Calculated properties

* isolated system of one neutral iron atom and one neutral indium atom, lowest-energy state found, with respect to the isolated atoms: scalar-relativistic ωB97M-V (remark: not checked against measurements) E<sub>int</sub> at R = 1.3 Å 43.44 eV, E<sub>int</sub> at R = 1.4 Å 28.34 eV, E<sub>int</sub> at R = 1.5 Å 18.59 eV, E<sub>int</sub> at R = 1.6 Å 12.10 eV, E<sub>int</sub> at R = 1.8 Å 4.763 eV, E<sub>int</sub> at R = 2 Å 1.331 eV
* isolated system of one neutral helium atom and one neutral rhenium atom, lowest-energy state found, with respect to the isolated atoms: scalar-relativistic PBE0 (remark: not checked against measurements) E<sub>int</sub> at R = 0.35 Å 681.3 eV, E<sub>int</sub> at R = 0.4 Å 482.0 eV, E<sub>int</sub> at R = 0.45 Å 347.7 eV, E<sub>int</sub> at R = 0.5 Å 254.9 eV
* isolated system of one neutral arsenic atom and one neutral rhenium atom, lowest-energy state found, with respect to the isolated atoms: scalar-relativistic PBE0 (remark: not checked against measurements) E<sub>int</sub> at R = 0.8 Å 495.1 eV, E<sub>int</sub> at R = 0.9 Å 302.6 eV
* isolated system of one neutral rubidium atom and one neutral silver atom, lowest-energy state found, with respect to the isolated atoms: scalar-relativistic MP2 (remark: not checked against measurements) E<sub>int</sub> at R = 0.45 Å 3531.3 eV, E<sub>int</sub> at R = 0.5 Å 2545.6 eV, E<sub>int</sub> at R = 0.6 Å 1439.0 eV, E<sub>int</sub> at R = 0.7 Å 869.2 eV, E<sub>int</sub> at R = 0.8 Å 531.5 eV, E<sub>int</sub> at R = 0.9 Å 323.0 eV
* isolated system of one neutral aluminum atom and one neutral tantalum atom, lowest-energy state found, with respect to the isolated atoms: scalar-relativistic MP2 (remark: not checked against measurements) E<sub>int</sub> at R = 0.25 Å 8968.2 eV, E<sub>int</sub> at R = 0.3 Å 5681.4 eV, E<sub>int</sub> at R = 0.35 Å 3784.9 eV, E<sub>int</sub> at R = 0.4 Å 2629.1 eV, E<sub>int</sub> at R = 0.6 Å 739.7 eV, E<sub>int</sub> at R = 0.7 Å 432.3 eV
* isolated system of one neutral aluminum atom and one neutral osmium atom, lowest-energy state found, with respect to the isolated atoms: scalar-relativistic MP2 (remark: not checked against measurements; lacks spin-orbit coupling, which matters here) E<sub>int</sub> at R = 0.9 Å 179.4 eV, E<sub>int</sub> at R = 1 Å 112.7 eV, E<sub>int</sub> at R = 1.1 Å 70.94 eV, E<sub>int</sub> at R = 1.2 Å 45.18 eV, E<sub>int</sub> at R = 1.3 Å 29.05 eV, E<sub>int</sub> at R = 1.4 Å 18.47 eV
* isolated system of one neutral germanium atom and one neutral bismuth atom, lowest-energy state found, with respect to the isolated atoms: scalar-relativistic r2SCAN (remark: not checked against measurements; lacks spin-orbit coupling, which matters here) E<sub>int</sub> at R = 1.1 Å 141.3 eV, E<sub>int</sub> at R = 1.2 Å 89.96 eV, E<sub>int</sub> at R = 1.3 Å 57.76 eV, E<sub>int</sub> at R = 1.4 Å 37.09 eV, E<sub>int</sub> at R = 1.5 Å 23.51 eV, E<sub>int</sub> at R = 1.6 Å 14.47 eV
* isolated system of one neutral silicon atom and one neutral antimony atom, lowest-energy state found, with respect to the isolated atoms: scalar-relativistic MP2 (remark: not checked against measurements; the basis may hold a barely bound electron too tightly) E<sub>int</sub> at R = 0.4 Å 2496.9 eV